formula & symmetry & system & expt. & method & remark & result \\
\hline
MgFeClI2Br & - & sheet & - & LAK & doubtful & ionization energy 5.36 eV \\
MgSb$_{2}$ & P2$_{1}$/m & (010) surface plane, d$_{slab}$ = 8.1 Å & - & PBEsol & - & specific surface energy 0.33 J/m2 \\
β-Ge3N4 & P63/m & - & Ge3N4 (phase not stated): formation enthalpy = -65.3 kJ/mol (298 K) & PBE & doubtful: it includes the strain energy of another functional's geometry & heat of formation 0.00 eV atom⁻¹ \\
ordered Ga$_{0.5}$Al$_{0.5}$N & P3m1 & (11$\bar{2}$0) surface plane, d$_{slab}$ = 9.4 Å & - & HSE06@PBE & - & theoretical E$_{g}$ (direct) 3.621 eV \\
LiBiSeTe & Pmn2$_{1}$ & - & - & HSE06@PBE & - & theoretical E$_{g}$ (direct) 1.531 eV \\
β-MgPd$_{3}$ & Pm$\bar{3}$m & (111) surface plane, d$_{slab}$ = 4.5 Å & - & PBEsol & - & specific surface energy 1.51 J/m2 \\
In$_{2}$SSe$_{2}$ & Cm & atomically thin sheet, 2-layer stack & - & LDA & doubtful & ionization energy 6.41 eV \\
AgCuGeSe3 & Cm & (010) surface, 4.1 Å film & - & PBE+D3 & - & theoretical band gap 0.96 eV \\
α-silicon nitride & - & vanadium atom occupying a silicon lattice site (site 1 of 2), 1-in-12 replacement & - & PBE & - & net spin magnetization integrated over the cell 0.998 μ_B \\
ordered W$_{0.5}$Mo$_{0.5}$Si$_{2}$ & - & (100)-oriented film, ~9 Å thick ({110} of the parent tetragonal lattice), outermost Mo replaced by V & - & PBE & - & average nearest-neighbor distance 2.545 Å; distance between the outermost atomic planes 6.903 Å; substituent–host nearest-neighbor distance in the film 2.521 Å \\
InGaZnO4 & Imma & neutral O interstitial, 28-atom cell & undoped InGaZnO4 (R-3m): band gap = 3.5 eV (single crystal) & PBEsol & - & theoretical largest energy gap near the Fermi level 1.247 eV; theoretical E$_{gap}$ (HOMO-LUMO) 1.247 eV \\
K3LiGe4 & Pnma & Sr substituting for K (16-fold site), 1 in 12 & - & MACE-MPA-0 (machine-learned potential) & - & substitution energy -0.23 eV \\
ordered MgGeCSe$_{0.5}$S$_{0.5}$ & Fmm2 & - & - & PBEsol & - & atomic volume 17.4 Å³ per atom \\
WZ indium phosphide & - & (11$\bar{2}$0) surface plane, d$_{slab}$ = 8.4 Å & InP (F-43m): surface energy = 0.86 J/m² ((110) face, fracture surface energy) & vdW-DF-cx & doubtful: it includes the strain energy of another functional's geometry & specific surface energy 0.70 J/m2 \\
Mg2AlB6 & Cmmm & - & - & PBEsol & - & density of states within about 0.4 eV of the Fermi energy 0.154 states/eV per atom \\
alpha-quartz GeO2 & P3221 & (0001) surface, 5.7 Å film & - & TPSS & - & EA 5.71 eV \\